[DD-RSH-CAM] diamond cubic Si in Fd-3m, substitutional Co atom (CoSi) (remark: may be too deep; this method missed its lab check on levels): E_ZPL (hole capture, initial charge -1) = 0.76 eV, relaxation energy for hole capture in charge state -1 = 0.12 eV, mean phonon energy of the q → q + 1 hole-capture transition with q = -1 = 42 meV, S (Huang–Rhys, lower bound) for h⁺ capture at q = -1 = 2.9, ΔE_b (classical, nonradiative hole capture, q = -1) = 0.85 eV, emission peak energy for radiative hole capture in charge state -1 = 0.64 eV
[TASK on r2SCAN+rVV10 geometries] wurtzite-type Al0.75Sc0.25N(0001) capacitor with N-terminated TaN(111) electrodes at zero bias, monodomain ordered-alloy ferroelectric (zigzag minority-cation chains) 8 cation layers thick, B1 TaN constrained to its in-plane lattice, abrupt interfaces (remark: the same calculation in HSE06 missed its lab check; an electrode reconstructed): n-type Schottky barrier with polarisation pointing away from the interface = 2.01 eV, electron injection barrier at the electrode to which the polarization points = 2.58 eV, hole barrier height for polarization directed away from the interface = 2.90 eV, p-type SBH (polarization into the interface) = 2.32 eV
[DFT-HSE06] 4H-SiC in P63mc, F–vacancy defect pair (F_i–V_Si), 4H polytype, charge 0, spin 3/2, on the hexagonal site of Si, about Cs symmetry, nucleus: F with 1 C at 1.44 Å, part of the defect, 2.45 Å from the atom with the most spin (remark: a state with opposed spins is lower; not HSE06's ground state): atomic spin population (Voronoi partitioning) = 0.130 electrons, PAW-sphere s spin population of the atom = 0.011 electrons, local p-channel spin population (PAW-sphere projection) = 0.060 electrons
[TASK on r2SCAN geometries] 4H-SiC (P63mc) doped with gallium to 1.3×10²¹ cm⁻³ (2.78% of the silicon sites), periodically repeated neutral dopants, h site coordinated by 4 C, r2SCAN lattice constants of the pristine host, site symmetry 3m, no SOC (remark: not checked against measurements; another form is close in energy, and other methods may prefer it; the mass is rough, as the band is strongly mixed): band velocity at the Fermi surface normalized to the undoped band's (corrected for the dopant array's band folding) = 0.94
[PBEsol + Boltzmann transport with a constant mean free path] δ′-Ti2N, DFT-r2SCAN optimised crystal structure (remark: the same calculation in r2SCAN missed its lab check; the mean Hall coefficient's sign depends on the scattering that is assumed): ordinary low-field Hall coefficient R_H for B ∥ a at 295 K (negative for electrons) = 1.04 ×10⁻¹⁰ m³/C, low-field ordinary Hall coefficient R_H at 295 K for B ∥ c = -0.682 ×10⁻¹⁰ m³/C, orientationally averaged weak-field ordinary Hall coefficient at 295 K = 0.463 ×10⁻¹⁰ m³/C
[r2SCAN+rVV10] Ge_Te in free-standing monolayer 2H-MoTe2 (remark: not checked against measurements): formation energy when neutral (from diamond-structure Ge and solid Te) = 1.64 eV
[DFT-HSE06] PbZnBa in P63/mmc, DFT-r2SCAN optimised crystal structure (remark: its Fermi surface is small, so slight doping could change this greatly): ⟨v_F⟩ = 4.42 ×10⁵ m/s
[DFT-PBEsol] α-cristobalite SiO2(101) slab bearing 4.9 single silanols (≡Si-OH) per square nanometer of surface, band of the bend of OH bonded to Si (mixed with the Si-O stretch of OH bonded to Si; one mode per cell) at the reacting site before the step O-HfCl3* + H2S → O-HfCl2(SH)* + HCl (earlier: HfCl4 binds at O-H and loses Cl as HCl), slab model with a cell area of 1.6 nm² (remark: such values missed their lab check in r2SCAN+rVV10): harmonic normal-mode frequency = 908 cm⁻¹